Within rev-vdW-DF2, the reaction HI* + F* → HF* + I* on Mo(110) precovered with 10.7 F per nm² (1.12 nm² cell) (remark: this method missed its lab check on clean surfaces' barriers; the layer has a lower arrangement that the search missed) is found to have a ΔΔE_TS (covered − clean, each vs. gas phase) of 0.72 eV.

Within optB88-vdW//rev-vdW-DF2, the reaction H2O* → OH* + H* on Rh(211) precovered with 1.7 (EtCp) per nm² (1.78 nm² cell) (remark: the same calculation in rev-vdW-DF2 missed its lab check on clean surfaces' barriers; the clean surface's cell may differ in width) is found to have a ΔΔE_TS (covered − clean, each vs. gas phase) of 0.11 eV.

the reaction Ru(C6H6)(chd)* → Ru(C6H6)* + chd* on Ru(10-15) precovered with 5.9 NH per nm² (1.69 nm² cell, chd: 1,3-cyclohexadiene) was studied in rev-vdW-DF2 (remark: this method missed its lab check on clean surfaces' barriers; the barrier may be far too high, as the path may not begin at the reactant's lowest pose; the layer rearranges into a higher form than its reference, and a lower one may exist; the search may have missed a lower arrangement of the layer; DFT didn't follow the whole path; it binds differently on the clean surface), where its ΔΔE_TS (covered − clean, each vs. gas phase) equals 2.63 eV.